DFT results

Compound; Symmetry; Functional; Reflectance (450 nm) [%]; Reflectance (550 nm) [%]; Reflectance (633 nm) [%]; Reflectance (650 nm) [%]
ordered HfGa0.5Al1.5; R-3m, No. 166; DFT (r2SCAN); 58; 56; 59; 59
Eu2 F8 U1; I4/mmm, No. 139; r2SCAN+U; 6; 6; 6; 6